Simulation summary

r2SCAN+rVV10 run on fluorinated α-Al2O3(0001) with 10.2×10¹⁴ F/cm², top Al atom (originally bonded to 3 F and 3 O) carrying 1 C2H5 (the surface has 1 F fewer), 1.37 nm² supercell with the surface rebuilt (remark: a state may be metastable; the starting site has a lower form; the surface has many rebuilt forms, and lower ones may exist) finished: atoms-in-molecules (AIM) Bader charge of Al = 2.48 e, overall QTAIM (Bader) charge of the ligands = -0.67 e, outward movement of the Al atom = 0.01 angstrom, shortest Al-surface bond distance, d_min = 1.82 angstrom, residual coordination number of the Al atom to the surface = 4
GGA-PBEsol run on Al on N's site in a stack of amorphous HfO2 and amorphous SiO2 between TiN(001) electrodes with 1.7 more O per nm², 2.3 Å from the electrode's outer plane at interface 1 (with the amorphous HfO2), at a site bonded to 5 Ti, 8.6×10¹³ per cm² (remark: one site in one model; the defect moves or rebonds away from this site; includes another atom's leaving its site) finished: atoms-in-molecules (AIM) net charge on the aluminum atom = 2.43 e
r²SCAN run on bixbyite In2O3 in Ia-3, Al on In's site, on the 8a site with 6 O neighbours at a mean 2.18 Å finished: net atomic charge of Al from Bader analysis, defect charge state +2 = 2.59 e, net atomic charge of Al from Bader analysis, defect charge state 0 = 2.59 e
r²SCAN run on zinc blende GeSi, Al_{Ge} defect finished: net atomic charge of Al from Bader analysis, defect charge state -1 = 2.00 e
HSE run on Al_Ti in an amorphous-HfO2 stack between TiN(001) electrodes carrying 5.2×10¹⁴ additional O per cm², at interface 1, 0.9 Å away from the last atomic plane of the electrode, bonded to 5×N and 1×O, 8.6×10¹³ cm⁻² (remark: one site in one model; the defect moves or rebonds away from this site; includes another atom's leaving its site) finished: atoms-in-molecules (AIM) net charge on the aluminum atom = 2.53 e
r2SCAN+rVV10 run on α-AlF3(01-12) at its fivefold site, top Al atom (originally bonded to 5 F) carrying 2 Me2amd (the surface has 2 F fewer; Me2amd = N,N'-dimethylacetamidinate), 1.92 nm² cell (remark: a state may be metastable) finished: atoms-in-molecules (AIM) Bader charge of Al = 2.63 e, overall QTAIM (Bader) charge of the ligands = -1.56 e, outward movement of the Al atom = 1.12 angstrom, shortest Al-surface bond distance, d_min = 1.82 angstrom, residual coordination number of the Al atom to the surface = 4
HSE run on Al on Ti's site in a stack of monoclinic ZrO2(010) between TiN(001) electrodes, in the electrode's outer plane at interface 1, at a site bonded to 5 N + 1 O, 9.2×10¹³ per cm² (remark: one site in one model) finished: atoms-in-molecules (AIM) net charge on the aluminum atom = 2.54 e
r²SCAN run on alpha-Si3N4, Al_{i} defect (remark: the guest may have taken a host atom's site) finished: net atomic charge of Al from Bader analysis, defect charge state +1 = 2.52 e, net atomic charge of Al from Bader analysis, defect charge state 0 = 2.52 e, net atomic charge of Al from Bader analysis, defect charge state -1 = 2.52 e
GGA-PBEsol run on Al_Ta in an amorphous-HfO2 stack between TaN(001) electrodes carrying 4.8×10¹⁴ additional O per cm², site in the electrode's interface layer (interface 1), CN(N) = 5, CN(O) = 1, 8.0×10¹³ cm⁻² (remark: one site in one model) finished: atoms-in-molecules (AIM) net charge on the aluminum atom = 2.46 e
r²SCAN run on zinc blende GaP, Al_{i} defect (remark: the guest may have taken a host atom's site) finished: net atomic charge of Al from Bader analysis, defect charge state +1 = 2.21 e
r2SCAN+rVV10 run on glassy AlOF, top Al atom (originally bonded to 4 F and 2 O) carrying 1 OCH3 (the surface has 1 F fewer), 1.39 nm² supercell with the surface rebuilt (remark: one site of one small amorphous model) finished: atoms-in-molecules (AIM) Bader charge of Al = 2.62 e, overall QTAIM (Bader) charge of the ligands = -0.85 e, outward movement of the Al atom = 0.04 angstrom, shortest Al-surface bond distance, d_min = 1.84 angstrom, residual coordination number of the Al atom to the surface = 4
r²SCAN run on zircon (ZrSiO4), Al_{Si} defect finished: net atomic charge of Al from Bader analysis, defect charge state -1 = 2.57 e
r²SCAN run on sellaite (MgF2), Al_{i} defect finished: net atomic charge of Al from Bader analysis, defect charge state +3 = 2.64 e, net atomic charge of Al from Bader analysis, defect charge state +1 = 1.28 e
r2SCAN+rVV10 run on α-GeTe, Al_{Ge} defect finished: net atomic charge of Al from Bader analysis, defect charge state +1 = 1.74 e, net atomic charge of Al from Bader analysis, defect charge state 0 = 1.40 e, net atomic charge of Al from Bader analysis, defect charge state -1 = 1.09 e
r2SCAN+rVV10 run on cristobalite-like GeSe2 in I-42d, tetragonal, Al_{Ge} defect finished: net atomic charge of Al from Bader analysis, defect charge state -1 = 2.24 e
r2SCAN+rVV10 run on rhombohedral Sb2Te3 in R-3m, interstitial Al finished: net atomic charge of Al from Bader analysis, defect charge state +3 = 2.02 e, net atomic charge of Al from Bader analysis, defect charge state +1 = 1.90 e